* Ga2 O6 Ru1 (Pbcn): HSE06 (remark: the magnetic order is undecided) largest atomic moment 0.98 μB, magnetisation 0.00 T
* Mn5Pd3 (Cmmm): r2SCAN largest atomic moment 4.14 μB, magnetisation 0.30 T, size of the spin polarisation at Fermi level 47 %, lead of parallel spins over the best other order -118 meV per magnetic atom